Calculated properties

LiMnInI4 [P21/m] was studied in r2SCAN+U+rVV10, where its Mn–I nearest-neighbor distance equals 2.69 Å, its Li–I nearest-neighbor distance equals 2.76 Å and its In–I nearest-neighbor distance equals 3.51 Å.
Within DFT-r2SCAN, Sr2Pd4AlGe3 [P-4m2] is found to have a V/N of 19.7 Å^3/atom.
La2Ti4O11 [C2/c] was studied in DFT-r2SCAN, where its stiffness matrix element C11 equals 158 GPa, its stiffness matrix element C12 equals 110 GPa, its stiffness matrix element C13 equals 113 GPa, its stiffness matrix element C22 equals 278 GPa, its stiffness matrix element C23 equals 106 GPa and its stiffness matrix element C33 equals 240 GPa.
the strontium manganese fluoride Sr4MnF10 [No. 87] was studied in r2SCAN+U, where its average on-site plus induced spin moment μs per Mn equals 5 μB.
BaNiN [P4/mmm] was studied in DFT-r2SCAN, where its product of resistivity and electron mean free path along the least favourable axis equals 60.0 ×10⁻¹⁶ Ω m².
Within DFT-r2SCAN, SrCuIn intermetallic [No. 12] is found to have an electronic density of states at the Fermi level N(EF) of 0.50 per eV per atom.
Within DFT-r2SCAN, MnZn6Ga [Amm2] is found to have an average Bader volume of Mn of 13.0 Å^3, an average Bader volume of Zn of 14.4 Å^3 and an average Bader volume of Ga of 16.4 Å^3.
Within DFT-r2SCAN, CoIrAl2 intermetallic [No. 123] is found to have a net magnetic moment μ of 0.00 μ_B/atom.
Within DFT-r2SCAN, gadolinium hexaboride (GdB6) [No. 221] is found to have an orbital-resolved DOS at EF for Gd 5d (eV⁻¹ per Gd atom) of 0.35, an orbital-resolved DOS at EF for Gd 4f (eV⁻¹ per Gd atom) of 0.28 and an orbital-resolved DOS at EF for B 2p (eV⁻¹ per B atom) of 0.066.
Within r2SCAN+rVV10, Ba2La2Se5 [Cmce] is found to have an elastic shear modulus of 25.5 GPa, a Young's modulus of elasticity of 65.7 GPa, a negative ratio of transverse to axial strain of 0.29, a volumetric mass density of 5.79 g/cm³, an incompressibility K of 52.2 GPa and a universal anisotropic index of 0.68.
C12H14Cu3I3N4S [No. 2] was studied in r2SCAN+rVV10, where its number of 3d electrons per copper atom in filled states equals 9.8, its band center ε_3d − E_VBM of occupied Cu states equals -1.38 eV, its number of 2p electrons per carbon atom in filled states equals 2.6, its band center ε_2p − E_VBM of occupied C states equals -6.45 eV, its number of 2p electrons per nitrogen atom in filled states equals 3.3 and its band center ε_2p − E_VBM of occupied N states equals -5.82 eV.
C18H18Br2O10 [P-1] was studied in r2SCAN+rVV10, where its average Bader volume of C equals 8.4 Å^3, its average Bader volume of H equals 4.7 Å^3, its average Bader volume of O equals 15.8 Å^3 and its average Bader volume of Br equals 35.5 Å^3.
Ca2Ni4Sn3Ge [P-4m2] was studied in DFT-r2SCAN, where its electronic density of states at the Fermi level N(EF) equals 0.54 per eV per atom.
the yttrium gallium silicide YGaSi [No. 74] was studied in DFT-r2SCAN, where its mean atoms-in-molecules (AIM) charge on Y equals 1.60 e, its mean atoms-in-molecules (AIM) charge on Ga equals -0.73 e and its mean atoms-in-molecules (AIM) charge on Si equals -0.87 e.
Within DFT-r2SCAN, BiCl2F [No. 71] is found to have a r²SCAN bandgap excluding SOC of 3.09 eV.
Within DFT-r2SCAN, the barium lanthanum neptunium oxide Ba3LaNp2O9 [No. 8] is found to have a formation energy per atom of -3.37 eV per atom.
the calcium magnesium antimonide Ca2MgSb2 [No. 14] was studied in r2SCAN+rVV10, where its effective mass mn* for electrons 3° away from the a axis equals 0.41 m0, its electron effective mass along the b axis equals 0.45 m0 and its me* at 3° from the ab-plane normal equals 0.98 m0.
Within DFT-r2SCAN, SrPd2Al intermetallic [No. 194] is found to have a number of 4d electrons per palladium atom in filled states of 9.5, an occupied Pd 4d band center relative to the Fermi level of -3.17 eV, a number of 3p electrons per aluminum atom in filled states of 2.3 and an occupied Al 3p band center relative to the Fermi level of -2.79 eV.
Within DFT-r2SCAN, Mg8Ga2Sn [C2/m] is found to have a mean atoms-in-molecules (AIM) charge on Mg of 1.32 e, a mean atoms-in-molecules (AIM) charge on Ga of -3.67 e and a mean atoms-in-molecules (AIM) charge on Sn of -3.26 e.
Y2Ti2Ge2N [No. 139] was studied in DFT-r2SCAN, where its L* (CIELAB colour) equals 75, its redness (a*) equals -4, its CIELAB yellow-blue coordinate b* equals 4 and its CIELAB chroma C* equals 6.
Within DFT-r2SCAN, La2Cu3Zn4Ga intermetallic [No. 115] is found to have a width of the energy range where the principal components of Re ε differ in sign of 0.00 eV and a mean imaginary part of the interband dielectric function from 800 to 2500 nm of 49.
Within r2SCAN+rVV10, C12H15ClN2O5 [P-1] is found to have a V/N of 9.3 Å^3/atom.
the iron nickel arsenide Fe4Ni15As [No. 123] was studied in DFT-r2SCAN, where its number of 4p electrons per arsenic atom in filled states equals 3.8 and its occupied As 4p band center relative to the Fermi level equals -5.68 eV.
Within DFT-HSE06, the sodium samarium thulium telluride Na4SmTm3Te8 [No. 166] (remark: 4f levels left out) is found to have a theoretical Eg (with SOC) of 1.47 eV.
Within r2SCAN + SOC, hafnium disulphide (HfS2) [No. 11] is found to have a valence-band spin splitting of 0.00 meV, a coefficient α of the SOC-induced valence-band spin splitting of 0.00 eV Å, a spin splitting ΔCB of 0.00 meV and a conduction-band spin-splitting coefficient α of 0.00 eV Å.
the copper plutonium sulfide Cu2PuS3 [No. 11] was studied in r2SCAN+rVV10, where its Cu–S nearest-neighbor distance equals 2.29 Å and its Pu–S nearest-neighbor distance equals 2.64 Å.
Within r2SCAN+rVV10, C12H21N2NaS [No. 2] is found to have an electric field gradient Vzz at Na of -1.28 ×10²¹ V/m², a (Vxx − Vyy)/Vzz at the Na site of 0.50, a size of the Na NMR quadrupolar coupling CQ of 3.21 MHz, a frequency of the uppermost Na NQR line of 1.67 MHz, an electric field gradient Vzz at S of 21.2 ×10²¹ V/m² and a (Vxx − Vyy)/Vzz at the S site of 0.27.
Recoil-free γ-ray resonance absorption by neptunium-237 in potassium neptunium oxide K2Np2O7 [No. 74] was studied in DFT-r2SCAN, where its mean IS (vs. NpAl2) equals -59 mm/s.
Within DFT-r2SCAN, Sc5HfNi6 intermetallic [No. 71] is found to have a DOS at the Fermi level (SOC included) of 0.73 per eV per atom and a cohesive energy with SOC of 4.92 eV per atom.
Sc2Cu6Al intermetallic [No. 164] was studied in DFT-r2SCAN, where its σ_abs/V for a small spherical nanoparticle in water at λ = 400–700 nm equals 25 μm²/μm³ and its σ_abs/V for a small spherical nanoparticle in water at λ = 700–1350 nm equals 3.2 μm²/μm³.
Within DFT-r2SCAN, the chromium iron germanide Cr2Fe3Ge2 [No. 160] is found to have a B0 of 116 GPa.
Within DFT-r2SCAN, Cu2Zn2Ga [C2/m] is found to have a number of 4p electrons per gallium atom in filled states of 3.3 and an occupied Ga 4p band center relative to the Fermi level of -4.26 eV.